First-principles data

[r2SCAN+rVV10] hydrogen-passivated silicon (001) 2×1 surface at −1.5% strain parallel to the surface, neutral S atom on Si's site, 2.29 nm² cell (remark: includes a rearrangement of the surface): avg. S-host bond length (top atomic layer) = 2.30 Å, average S–host bond length, third atomic layer, beneath a dimer row = 2.27 Å
[DFT (r2SCAN)] C on N's site with added H near the interface of pseudomorphic Al0.25Ga0.75N on GaN(0001), 4.2 Å into the GaN from interface 1, the Ga face, (0001), of GaN against Al0.25Ga0.75N (remark: one site in one model; not checked against measurements): H dissociation energy to an interstitial site 5.3 Å into GaN, EF at EV of GaN (positive if bound) = 0.76 eV, dissociation energy to interstitial H 5.3 Å inside the GaN, Fermi level at the middle of the GaN band gap = 1.18 eV, ΔEb (positive if bound) with respect to H_i 5.3 Å deep in the GaN, EF = E_CBM(GaN) = 0.97 eV
[DD-r2SCAN] diamond cubic Si (Fd-3m), Au on Si's site next to interstitial C, net spin 2 μB at charge +1 and 1 μB at charge 0 (remark: the same atoms are lower as another defect; the spin is unsure): trap level Et − Ev (+/0) = 0.14 eV, trap depth Ec − Et (+/0) = 1.01 eV
[ωB97X-D3(BJ)] the product complex of the gas-phase ligand exchange WH(CH3)5 + AlH3 → WH2(CH3)4 + AlH2(CH3), singlet: W–C separation for the bond that undergoes scission in the reaction = 4.10 Å, Mayer bond order of the reaction's scissile W–C bond = 0.00, Al–H separation for the bond that undergoes scission in the reaction = 2.09 Å, Mayer bond order of the reaction's scissile Al–H bond = 0.13, d(W–H) for the bond formed by the reaction = 1.71 Å, tungsten-hydrogen bond order from Mayer analysis for the bond that the reaction forms = 0.77
[ωB97M-V//ωB97X-D3(BJ)] the gas-phase dissociative ionization e⁻ + Sn(OH)(iPr-amd) → Sn(OH) + iPr-amd⁺ (rearranged) + 2 e⁻, iPr-amd: N,N'-diisopropylacetamidinato (remark: not checked against measurements): minimum energy thermochemically required for the reaction at 0 K = 9.09 eV
[hybrid DFT (HSE06)] HfZrO4 (Pc), F on O's site next to La on Hf's site, polar orthorhombic phase, Hf and Zr in alternate (001) planes, charge -1, spin 1/2, on the O site with 1 Hf and 2 Zr at a mean 2.11 Å, about C1 symmetry, nucleus: Zr with 6 O at 2.10 to 2.40 Å and 1 F at 2.16 Å, with the most spin (remark: hardly checked against measurements for such a metal; much of the isotropic part may be the PAW potential's error; the isotropic part is numerically unsure by about 3 MHz; the orbital term is left out, and may be large; the isotropic part lacks core polarization): a_iso(⁹¹Zr) = 70.1 MHz
[transition-state theory with Eckart tunneling on PW6B95-D3(BJ)//ωB97X-D3(BJ)] gas-phase silylation Ir(acac)(cod) + SiHCl3 → Ir(SiCl3)(cod) + Hacac, Hacac: acetylacetone (enol), acac: acetylacetonate, cod: 1,5-cyclooctadiene (remark: not checked against measurements): base-10 logarithm of the limiting high-pressure rate constant k∞ in cm³ molecule⁻¹ s⁻¹ at 100 °C = -20.2, base-10 logarithm of the limiting high-pressure rate constant k∞ in cm³ molecule⁻¹ s⁻¹ at 200 °C = -19.1, base-10 logarithm of the limiting high-pressure rate constant k∞ in cm³ molecule⁻¹ s⁻¹ at 300 °C = -18.4, base-10 logarithm of the limiting high-pressure rate constant k∞ in cm³ molecule⁻¹ s⁻¹ at 400 °C = -18.0
[DFT (PBEsol)] cobalt (Co) (P63/mmc), in uniaxial strain normal to (11-20), lateral lattice held (remark: past the first instability in PBEsol): interatomic distance for the most elongated Co–Co neighbor pair under 48% tensile strain = 3.637 Å, interatomic distance for the most elongated Co–Co neighbor pair under 49.5% tensile strain = 3.674 Å, interatomic distance for the most elongated Co–Co neighbor pair under 50.2% tensile strain = 3.692 Å, interatomic distance for the most elongated Co–Co neighbor pair under 51% tensile strain = 3.711 Å, interatomic distance for the most elongated Co–Co neighbor pair under 54% tensile strain = 3.784 Å, interatomic distance for the most elongated Co–Co neighbor pair under 57% tensile strain = 3.858 Å
[RPBE//rev-vdW-DF2] SiBrCl2_ad → SiCl2_ad + Br_ad on the (010) facet of ScSi terminated by both Sc and Si (axis lengths c < a < b) (remark: not checked against measurements): reaction energy relative to isolated adsorbed species, without coadsorbate interactions = -1.16 eV
[ωB97M-V/SMD//B3LYP-D4] the aqueous cleavage of the Hf-O bond of Hf(OH)3-OTi(OH)3 (a cluster model of doped or mixed HfO2) by H2O2 (keeping its O-O bond), 3 further explicit waters, etchant at 1 mol/L, a path on which the metal first binds the new group (remark: this method missed its lab check; includes the metal's uptake of water; the metal may hold too few waters; forms with a further bridge, which can be much lower, were left out): free energy of the Hf–O bond-forming transition state TS1 relative to the isolated reactants at 25 °C = -21.6 kJ mol⁻¹, relative Gibbs energy of intermediate 1 (bond intact, new group other than H2O on the metal center, 25 °C, separated reactants = 0) = -46.8 kJ mol⁻¹, Gibbs free energy change from the isolated reactants to the second transition state (hydrogen transfer) at 25 °C = -46.3 kJ mol⁻¹, ΔG of the second intermediate vs. separated reactants (bond intact, new ligand other than H2O on the metal, 25 °C) = -63.6 kJ mol⁻¹, ΔG‡ of TS3 (step with 2 H transfers) with respect to the separated reactants at 25 °C = -19.0 kJ mol⁻¹
[r2SCAN+rVV10 on rescaled r2SCAN geometries] Ta2C (P-3m1), interstitial O, under 1 bar each of H2O and H2, if no compound forms (remark: not checked against measurements): log10 of the oxygen solubility (atoms per host atom) at 400 °C = -2.0, log10 of the oxygen solubility (atoms per host atom) at 800 °C = -2.0
[r2SCAN with semicore states] amorphous In-Ga-Zn oxide (In:Ga:Zn = 2:1:3), In atom (bonded to 6 O at 2.06 to 2.31 Å), defect-free, quenched sample 6 (remark: such values missed their lab check, which had only other elements; a learned potential made the glass): nuclear quadrupole interaction constant C_Q(¹¹⁵In) = -172 MHz
[harmonic transition-state theory on r2SCAN+rVV10//rev-vdW-DF2] surface step Si2H6* + Br* → SiH3SiH2* + HBr* on the Si-terminated Mo3Si(110) surface carrying 7.4 preadsorbed Br per nm², 1.35 nm² cell (remark: the same calculation in rev-vdW-DF2 missed its lab check on clean surfaces' barriers; the layer rearranges into a higher form than its reference, and a lower one may exist; the barrier may be too low, as DFT didn't follow the whole path): log₁₀(k1/s⁻¹), forward step, per site with θ = 1 for each adsorbed reactant, T = 200 °C = -3.7, log₁₀(k1/s⁻¹), forward step, per site with θ = 1 for each adsorbed reactant, T = 300 °C = -1.1, log₁₀(k1/s⁻¹), forward step, per site with θ = 1 for each adsorbed reactant, T = 400 °C = 0.7
[DFT (PBEsol)] 4H-silicon carbide, substitutional Ta on the C site, 4H polytype, quasi-cubic (k) C site, charge +2, 1 unpaired electron, Ta relaxed off the site (remark: from a small supercell, whose images affect the defect strongly): shortest Ta–C distance among the neighbors of Ta and of its initial site = 2.28 Å, Ta–C stretching force constant for the nearest C among the neighbors of Ta and of its initial site = 8.2 eV/Å², length of each of the 2 shortest Ta–Si contacts, counting neighbors of Ta and of its unrelaxed position = 2.34 Å, Ta–Si stretching force constant for the 2 nearest Si atoms among the neighbors of Ta and of its initial site = 16.1 eV/Å², 3rd shortest Ta–Si distance, counting neighbors of Ta and of its unrelaxed position = 2.36 Å, stretching constant k(Ta–Si) for the 3rd nearest Si among atoms neighboring Ta or its starting site = 12.8 eV/Å²
[transition-state theory on r2SCAN+rVV10] clean InP(110) slab, reaction Ga(CH3)3(g) → Ga(CH3)2* + CH3* (dissociative adsorption; Ga(CH3)2 goes to the P atom and CH3 to the In atom) at two top atoms that face each other across a trough (bare In and bare P), 1.47 nm² cell (remark: this method missed its lab check on barriers): log10(k/s⁻¹) from the adsorbed state at 400 °C = 11.9, log10(k/s⁻¹) from the adsorbed state at 550 °C = 12.0, log10(k/s⁻¹) from the adsorbed state at 700 °C = 12.1
[ωB97M-V//ωB97X-D3(BJ)] electron-impact ionization of the gaseous pyridine adduct of Fe(CO)3 with loss of neutral pyridine, giving Fe(CO)3⁺ and 2 electrons, py: pyridine (remark: not checked against measurements; far from the other functionals): minimum energy thermochemically required for the reaction at 0 K = 7.94 eV
[DFT (r2SCAN)] an extra N atom in amorphous Ta50C25N25, mean over cells, without zero-point energy (remark: not checked against measurements; a cell of the glass isn't fully settled; the settled glass's own saddles weren't calculated, which makes the barrier unsure; leaves out a cell with no converged saddle; exchange with the host's own atoms wasn't searched, and may be easier; for H in metallic glasses such barriers are mostly above the measured ones; a learned potential made the glass): permeability activation energy EΦ per atom referenced to N2(g) = 1.43 eV
[DFT (r2SCAN)] near-interfacial oxygen vacancy in the Al2O3/In0.5Ga0.5As(110) system, 1.1 Å into the amorphous Al2O3 from interface 1, the upper (110) face of In0.5Ga0.5As against Al2O3, total charge +1, reaction: H in the O vacancy → the vacancy + H on a nearby anion (remark: one path at one site in one model; the reactants have a lower arrangement; not checked against measurements): energy difference between final and initial states, E_f − Ei = 1.08 eV
[DFT (r2SCAN)] GaSb (F-43m) with Sn on 1.56% of the Ga sites (2.7×10²⁰ cm⁻³), periodic array of neutral dopants, at the undoped r2SCAN+rVV10 lattice (remark: not checked against measurements): (EF − E_CBM)_SOC − (EF − E_CBM)_noSOC for the rigid-band pristine host with the same number of electrons = -0.004 eV
[hybrid DFT (HSE06)] interstitial H in amorphous Sn-Zn oxide (Sn:Zn = 1:1), mean over 7 sites with 1 Sn + 2 Zn around the hydroxyl's O, Fermi level at the conduction band minimum, against ½H2 (remark: a learned potential made the glass; not checked against measurements): ΔEf (charge +1) = -0.94 eV
[hybrid DFT (HSE06)] InGaZnO4 (P2/m), vacancy of O next to a vacancy of O, Ga and Zn ordered in rows, charge +1, spin 1/2, on the O site with 3 In and 1 Zn at a mean 2.12 Å and the O site with 3 In and 1 Zn at a mean 2.12 Å, about C2h symmetry, nucleus: O with 1 Zn at 1.98 Å and 3 In at 2.15 to 2.17 Å, 3.91 Å from the atom with the most spin, mean of 4 alike (remark: this charge is never the stable one; the sign means little, as η is near 1): nuclear quadrupole coupling constant of ¹⁷O = 1.06 MHz, η = 0.98
[RPBE] isolated Pd adatom on the bare ZrN(100) surface (remark: the same calculation in r2SCAN+rVV10 missed its lab check on barriers; the program warned about an electronic state): adatom migration barrier for hopping in the most favorable direction = 0.064 eV
[LAK on r2SCAN geometries] amorphous mixed oxide of indium, gallium and zinc in the atomic proportions 1:1:4, Zn atom (bonded to 4 O at 1.99 to 2.01 Å), defect-free, quenched sample 5 (remark: such values missed their lab check; a learned potential made the glass): QCC C_Q for Zn-67 = -15.6 MHz
[r2SCAN on PBEsol geometries] scandium trialuminide (Al3Sc) (Pm-3m), random distribution of Ag on the Al sublattice, 12.0 per 100 lattice sites, or 16% of the Al sites: estimated relative weight of Sc states in the Fermi-level PDOS = 65 %, estimated relative weight of Al states in the Fermi-level PDOS = 22 %, estimated relative weight of Ag states in the Fermi-level PDOS = 14 %
[binary-encounter-Bethe (BEB) theory on G0W0 levels//ωB97X-D3(BJ)] gaseous Nb(iPr)Cl4, name: tetrachloro(isopropyl)niobium (remark: not checked against measurements): Maxwellian electron-impact ionization rate coefficient at Te = 2 eV = 5.3e-16 m³/s, Maxwellian electron-impact ionization rate coefficient at Te = 3 eV = 5e-15 m³/s, Maxwellian electron-impact ionization rate coefficient at Te = 5 eV = 3.6e-14 m³/s, Maxwellian electron-impact ionization rate coefficient at Te = 10 eV = 1.9e-13 m³/s
[rev-vdW-DF2] α-cristobalite SiO2(101) with 4.9 single silanols per nm², band of the skeletal bend at N bonded to two C and Mo (mixed with the skeletal bend at Mo bonded to three N and O; torsion of CH3 bonded to N; one mode per cell) at the reacting site after the step O-H* + Mo(NMe2)4 → O-Mo(NMe2)3* + HNMe2, 1.6 nm² cell (remark: such values missed their lab check in r2SCAN+rVV10; the product may have lower forms; less sure, as it couples to atoms that were held): harmonic vibrational frequency = 293 cm⁻¹
[TASK on r2SCAN geometries] InGaZnO4 (R3m) with Sb on 11.1% of the Ga sites (1.4×10²¹ cm⁻³), crystal with Ga and Zn in separate layers, periodic array of neutral dopants, at the undoped r2SCAN lattice, site symmetry m, no spin-orbit coupling (remark: not checked against measurements; another form is close in energy, and other methods may prefer it): centroid of the Sb p resonance in the conduction band relative to E_VBM = 5.28 eV, bottom of the Sb p level in the conduction band (above the valence band edge) = 5.03 eV, top of the Sb-p-derived conduction-band states above the valence band maximum = 5.64 eV, occupation of the Sb p level in the conduction band = 0.0 %, share on Sb of the Sb p level in the conduction band = 36 %
[LDA + Kubo-Greenwood on PBEsol geometries] cobalt aluminide (CoAl) (Pm-3m), randomly distributed C interstitials, 2.8 per 100 lattice sites, begun with parallel moments, atoms at rest, averaged over directions (remark: not checked against measurements): spin-up residual resistivity (spin parallel to the initial moments) = 200 μΩ·cm, single-spin-channel residual resistivity ρ0 (spin antiparallel to the initial magnetisation) = 200 μΩ·cm
[DFT (r2SCAN)] amorphous In-Zn oxide (In:Zn = 1:3), O atom (bonded to 2 In and 2 Zn; 3.33 Å from the defect) at interstitial H (charge +1; as a hydroxyl; nearest metals Zn at 2.3 Å, Zn at 2.5 Å, Zn at 2.5 Å, Zn at 2.5 Å and In at 2.6 Å) (remark: not checked against measurements; a learned potential made the glass; without the cell's charged background, about 0.2 eV higher per unit of positive charge; with the core hole its sign may differ): O 1s XPS binding energy shift (initial-state approximation) referenced to the mean of all O sites in the defect-free film = 0.63 eV, change in the atom's initial-state O 1s binding energy on introducing the defect = 0.10 eV
[r2SCAN ΔSCF on HSE06 geometries] HfO2/SiO2/Si(001), added O atom (bonded to 2 Si at 1.58 to 1.63 Å with an angle of 151°; 3.1 Å into the amorphous SiO2 from the SiO2/HfO2 interface nearest the channel's upper face) at interstitial O (charge -2; 3.1 Å into the amorphous SiO2 from the SiO2/HfO2 interface nearest the channel's upper face) in a stack (remark: atoms' shifts narrowly missed their lab check; one small model of the interface; includes a wider rearrangement of the stack; atoms move off their sites): O 1s core-level shift (CLS) referenced to the mean binding energy within the a-SiO2 on the channel's upper side in the absence of the defect = -0.43 eV
[r2SCAN ΔSCF on r2SCAN+rVV10 geometries] clean amorphous Al2O3, C atom (bonded to 3 H, and to Al of the surface) of intact adsorbed InMe3, coverage 0.90 per nm² (remark: its lab check passed, but had no case like this; one small patch, and a learned potential made the glass; partly dissociated, with a bond stretched by over 18%; at best metastable, as a reacted form is lower): C 1s binding energy (referenced to the vacuum level of the adsorbate-free surface, calibrated to one measured line) = 289.29 eV
[RPBE at r2SCAN's lattice] cubic scandium oxide (Ia-3), substitutional N on the O site neighboring substitutional N on the O site, charge +3, C1 symmetry: N–N bond length at the defect = 1.187 Å